Task: estimate the PBEsol result for BaSr2Sn3O9 (space group P4/mmm) (-1.5% biaxial strain in the (001) plane).
Answer: reciprocal of the direction-averaged inverse hole effective mass 1.363 m_e, elastic strain energy 7.146 meV per atom and mean in-plane normal stress in the tension-positive convention -5.480 GPa

Task: estimate the r2SCAN result for GaAlN2 (space group Pmc2_1) (uniaxial strain ε = -2% along [010]).
Answer: reciprocal of the direction-averaged inverse hole effective mass 0.694 m_e, elastic strain energy 4.409 meV per atom and longitudinal stress in uniaxial tension (+) or compression (−) -6.442 GPa

Task: estimate the MS2 result for Pb2HfTiO6 (space group P4mm).
Answer: reciprocal of the direction-averaged inverse hole effective mass 0.512 m_e

Task: estimate the PBEsol result for Al4GaN5 (space group R3m) (+1.6% equibiaxial strain in (0001)).
Answer: reciprocal of the direction-averaged inverse hole effective mass 0.699 m_e, elastic strain energy 7.791 meV per atom and mean in-plane normal stress in the tension-positive convention 7.271 GPa

Q: What does WC give for a 2D slab of WSSe (uniaxial ε = +1% along the shortest lattice translation) (remark: doubtful)?
A: The reciprocal of the direction-averaged inverse hole effective mass is 0.408 m_e.

Q: What does PBE give for Pb2TiSnO6 (space group P4mm) (-1.2% uniaxial strain along [001])?
A: The reciprocal of the direction-averaged inverse hole effective mass is 0.551 m_e.

Task: estimate the LDA result for Pb2SnZrO6 (space group P4/mmm) (remark: doubtful).
Answer: reciprocal of the direction-averaged inverse hole effective mass 1.631 m_e

Task: estimate the PBE result for Li2TaNbO6 (space group R-3) (+1% equibiaxial strain in (0001)).
Answer: reciprocal of the direction-averaged inverse hole effective mass 1.892 m_e, elastic strain energy 1.346 meV per atom and mean in-plane normal stress in the tension-positive convention 2.367 GPa